Na2Li2B2O5 (space group Cmcm) by r²SCAN -> vibrational contribution to the free energy at 50 K 93 meV/atom, vibrational contribution to the free energy at 100 K 92 meV/atom, vibrational contribution to the free energy at 200 K 85 meV/atom, vibrational contribution to the free energy at 298 K 71 meV/atom, vibrational contribution to the free energy at 600 K -1 meV/atom, vibrational contribution to the free energy at 1000 K -149 meV/atom
(H₃O)CdCl₃ (space group Pnma) by r2SCAN+rVV10 -> energy above the convex hull 26 meV/atom, cohesive energy (E_coh) 3.01 eV/atom, calculated density 2.99 g cm⁻³